Computed values

amorphous GeSe, reaction Ge-Se + NH3 → Ge-NH2 + H-Se of one molecule with one Ge-Se bond, lowest found in a search over such bonds by r²SCAN on r²SCAN+rVV10 geometries (remark: the same calculation in r2SCAN+rVV10 missed its lab check on reaction energies; a learned potential made the glass) → energy of the product minus that of the free molecule plus the empty glass 0.68 eV
β-Ga2O3(010) surface without terminating groups, etch step *OH + *OH → *O + H2O(g) (H2O forming from OH and a neighbouring OH; once the site has reacted with 2 HF), 1.37 nm² surface cell by HSE06-D3(BJ)//r²SCAN+rVV10 (remark: not checked against measurements; the initial surface may have a lower form; the surface is metastable, as it has a lower form) → reaction energy for infinitely separated products 2.80 eV
otherwise uncovered silicon (001) surface with 2×1 periodicity, reaction I* + H* → HI(g) (recombinative desorption) at facing atoms of two dimer rows (Si-I and Si-H), 2.36 nm² surface cell by r²SCAN+rVV10 (remark: not checked against measurements; a state with two lone dangling bonds may have a lower, spin-polarized form) → energy of reaction to the separated products 2.86 eV
reaction Hf(N(CH3)2)2(NH3)* → Hf(HN(CH3)2)(N(CH3)2)(NH2)* on Hf/N-terminated HfN(100) by r²SCAN+rVV10//rev-vdW-DF2 (remark: this method puts whole depositions too far uphill) → ΔE_rxn (species adsorbed separately) -0.02 eV
α-cristobalite SiO2(101) surface with a single-silanol density of 4.9 nm⁻², reaction O-ZnMe* + O3 → O-Zn(OOOMe)* (oxidant's insertion; following O-H* + ZnMe2 → O-ZnMe* + CH4; the grafted Zn is bonded to one O of the surface), 1.63 nm² surface cell by r²SCAN+rVV10 (remark: not checked against measurements) → reaction energy with the separated reactants as the zero of energy, to the product -2.77 eV
the reaction AlH(iPr-amd)* → Al(iPr-amd)* + H* on Al/Cu-terminated θ-CuAl2(101), iPr-amd: N,N'-diisopropylacetamidinate by optB88-vdW//rev-vdW-DF2 (remark: this method puts whole depositions too far uphill) → ΔE_rxn (species adsorbed separately) 0.05 eV
surface reaction HCOOH* → HCO* + OH* on Ir(111) precovered with 1.9 (EtCp)/nm², surface cell area 1.61 nm² by RPBE//rev-vdW-DF2 (remark: not checked against measurements) → ΔE_rxn (species adsorbed separately) 0.68 eV
amorphous Si3N4 slab bearing 4.3 NH2 and 4.3 NH per square nanometer of surface, etch step (*N)2(*NH)Si(OH) + H2O(g) + H2O(g) → (*N)(*NH)Si(OH)2 + *NH + H2O(g) (H2O breaking the Si-N back bond (to *N), with a second H2O as the proton's relay), at the Si atom initially bonded to one O (1.64 Å) and three N (1.71, 1.79, 1.86 Å), 1.86 Å bond cleaved, 1.16 nm² surface cell by rev-vdW-DF2//r²SCAN+rVV10 (remark: not checked against measurements; its edge-sharing tetrahedra may be unusually reactive; one patch of a glass that a learned potential made; one site of one small amorphous model; the surface is metastable, as it has a lower form) → ΔE (separated reactants → separated products) -1.57 eV
amorphous Si2N2O with 1.7 NH2, 3.4 OH and 3.4 NH per nm², reaction NH2* + H2S → SH* + NH3 (surface group's replacement), 1.18 nm² supercell by RPBE//r²SCAN+rVV10 (remark: not checked against measurements; its edge-sharing tetrahedra may be unusually reactive; one patch of a glass that a learned potential made; the by-product is still bonded) → net energy change for adsorption plus surface reaction, starting from separated reactants and excluding product desorption 0.60 eV, gaseous product desorption energy -0.58 eV
bromine transfer from CH3Br* to the Sc/Si-terminated ScSi(010) surface (c < a < b axis convention) to give CH3* and Br* by r²SCAN+rVV10//rev-vdW-DF2 (remark: not checked against measurements) → ΔE_rxn (species adsorbed separately) -2.83 eV
SiBr2CH3* dissociation to SiBrCH3* and Br* on Mo/Si-terminated t-MoSi2(110) by r²SCAN+rVV10//rev-vdW-DF2 (remark: not checked against measurements) → ΔE_rxn (species adsorbed separately) 0.10 eV
reaction of adsorbed HI with adsorbed O to give adsorbed OH and adsorbed I on Mo(110) pre-covered with 10.7 O atoms per nm², surface cell area 1.12 nm² by rev-vdW-DF2 (remark: not checked against measurements; the layer has a lower arrangement that the search missed) → ΔE_rxn (species adsorbed separately) -1.24 eV
dimer-reconstructed Ge(100)-(2×1) surface with each dimer atom capped by one H, etch step (*Ge)2GeF2 + F(g) → (*Ge)GeF3 + *Ge• (F• breaking the Ge-Ge back bond; once the site has reacted with 1 HF), 1.28 nm² surface cell by HSE06-D3(BJ)//r²SCAN+rVV10 with a ωB97M-V cluster correction (remark: not checked against measurements; its electronic state is in doubt) → reaction energy with the separated reactants as the zero of energy -3.07 eV
hydroxylated hexagonal La2O3(0001), with 10.0 OH per nm², reaction O-H* + TiCl4 → O-TiCl3* + HCl (first ligand exchange), 1.20 nm² cell by rev-vdW-DF2//r²SCAN+rVV10 (remark: not checked against measurements) → ΔE_rxn from the separated reactants to the separated products -1.35 eV, E(separated products, best site found) − E(separated reactants) -2.06 eV, E_rxn with the gaseous product still adsorbed, relative to the separated reactants -1.47 eV, product desorption energy 0.13 eV
the reaction CHOH* → COH* + H* on Al/Cu-terminated η2-CuAl(001) (axes b < c < a) by optB88-vdW//rev-vdW-DF2 (remark: not checked against measurements) → ΔE_rxn (species adsorbed separately) 0.93 eV
clean (-111) facet of m-ZrO2, ligand transfer O* + SiF4 → O-SiF3* + F*, which hands F to a top Zr atom (originally bonded to 6 O), 1.33 nm² surface cell by RPBE//r²SCAN+rVV10 (remark: not checked against measurements; the ligand ends on another atom) → best-site reaction energy, ΔEr, with the separated reactants as the zero of energy -0.78 eV
surface dissociation step CN(ad) → C(ad) + N(ad) on RuAl(110), Al/Ru termination by optB88-vdW//rev-vdW-DF2 (remark: not checked against measurements) → ΔE_rxn (species adsorbed separately) -0.49 eV
Si30B8O72 model of borosilicate glass with four B for every 15 Si, reaction B-O + HCl → B-Cl + H-O of one molecule with one B-O bond, for cleavage of one typical 1.36 Å bond between the B under attack (bound to 3 O) and the departing O (bound to 1 B and 1 Si, bond angle 149°) by r²SCAN on r²SCAN+rVV10 geometries (remark: the same calculation in r2SCAN+rVV10 missed its lab check on reaction energies; the glass is a bond-switching model; the attacked bond doesn't fully break) → energy of the product minus that of the free molecule plus the empty glass 0.72 eV
reaction H2* → 2 H* on Si-terminated Mo3Si(110) precovered with 17.7 H per nm², surface cell area 1.35 nm² by optB88-vdW//rev-vdW-DF2 (remark: not checked against measurements; an adsorbed state may be short-lived; the layer rearranges into a higher form than its reference, and a lower one may exist; the search may have missed a lower arrangement of the layer) → ΔE_rxn (species adsorbed separately) 0.24 eV
SiI3N(CH3)2(ads) → SiI2N(CH3)2(ads) + I(ads) on clean Si-terminated ZrSi2(021), axes c < a < b by rev-vdW-DF2 (remark: not checked against measurements) → ΔE_rxn (species adsorbed separately) -1.77 eV
Si(001)-2×1 surface terminated by a top layer of Ge, otherwise free of adsorbates, reaction SnH2* → SnH* + H* (decomposition of an adsorbed fragment; the group's H moves to a surface Ge atom that is bonded to its site) bridging neighbouring atoms of two dimers in one row (Ge and Ge), 2.36 nm² supercell by r²SCAN+rVV10 (remark: not checked against measurements; the reference surface relaxed to a lower form) → ΔE_rxn (product minus reactant energy) -0.34 eV, reaction energy (to the product, at the best site found) -0.75 eV
reaction SiH3CH3* → CH3* + SiH3* on Ni/Si-terminated NiSi(111) precovered with 1.9 dmap per nm², 1.54 nm² cell, dmap: 1-dimethylamino-2-propoxide by r²SCAN+rVV10//rev-vdW-DF2 (remark: not checked against measurements; an adsorbed state may be short-lived; the layer has a lower arrangement that the search missed) → ΔE_rxn (species adsorbed separately) -1.43 eV
the reaction BH3* → BH2* + H* on Pt(111) by r²SCAN+rVV10//rev-vdW-DF2 (remark: not checked against measurements) → ΔE_rxn (species adsorbed separately) -0.21 eV
the reaction CH3N(C)CH2C(CH3)O* + O* → CH3N(C)CH2C(CH2)O* + OH* on Ni(111) by rev-vdW-DF2 (remark: not checked against measurements) → ΔE_rxn (species adsorbed separately) -0.16 eV
the reaction SiICH3* → SiCH3* + I* on Si/Ti-terminated Ti5Si3(0001) by optB88-vdW//rev-vdW-DF2 (remark: not checked against measurements; the program warned about an electronic state) → ΔE_rxn (species adsorbed separately) -1.07 eV
surface step Al(CH3)3* → Al(CH3)2* + CH3* on NiAl(110), aluminum/nickel-terminated, precovered by 1.2 iPr-dad per nm², 1.64 nm² cell, iPr-dad: 1,4-diisopropyl-1,4-diazabutadiene by optB88-vdW//rev-vdW-DF2 (remark: this method puts whole depositions too far uphill) → ΔE_rxn (species adsorbed separately) 0.04 eV
reaction Rh(EtCp)(cod)* → Rh(cod)* + (EtCp)* on Rh(100), cod: 1,5-cyclooctadiene by RPBE//rev-vdW-DF2 (remark: this method puts whole depositions too far uphill; an adsorbed state has a lower form, perhaps behind a barrier) → ΔE_rxn (species adsorbed separately) -2.15 eV
reaction AlBrI3* → AlI3* + Br* on Al-terminated D023-ZrAl3(110) by RPBE//rev-vdW-DF2 (remark: this method puts whole depositions too far uphill) → ΔE_rxn (species adsorbed separately) -1.03 eV
reaction Ni(iPr-amd)* → Ni* + iPr-amd* on Al-terminated Ni2Al3(10-11), iPr-amd: N,N'-diisopropylacetamidinate by rev-vdW-DF2 (remark: this method puts whole depositions too far uphill) → ΔE_rxn (species adsorbed separately) -0.15 eV
the reaction HCOOH* → HCOO* + H* on Ru(10-15) precovered with 2.4 Me-amd per nm², 1.69 nm² cell, Me-amd: N,N'-dimethylacetamidinate by r²SCAN+rVV10//rev-vdW-DF2 (remark: not checked against measurements) → ΔE_rxn (species adsorbed separately) -1.36 eV
SiHCl3* → SiHCl2* + Cl* elementary reaction on Si-terminated IrSi ((011) facet, axes b < a < c) with an F precoverage of 5.1 per nm², surface cell area 1.57 nm² by r²SCAN+rVV10//rev-vdW-DF2 (remark: not checked against measurements) → ΔE_rxn (species adsorbed separately) -0.72 eV
In0.5Ga0.5P(001) 2×2 surface under H coverage, reaction SiH4(g) + H* → SiH3* + H2(g) (exchange with a surface group; the molecule's H atom bonds to the surface group's H atom, and the rest of the molecule stays on the surface) at a surface P atom, each dimer carrying one hydrogen atom, supercell area 1.28 nm² by ωB97M-V//r²SCAN+rVV10 (remark: not checked against measurements; one random arrangement of the alloy) → ΔE_rxn from the separated reactants to the separated products -0.10 eV, E(separated products, best site found) − E(separated reactants) -0.28 eV, E_rxn with the gaseous product still adsorbed, relative to the separated reactants -0.15 eV, product desorption energy 0.04 eV